{"formula": "Ba2TiSi2O8", "sg": "P4bm", "xc": "PBEsol", "largest transverse coefficient e31,f of a clamped film [C/m²]": 2.06}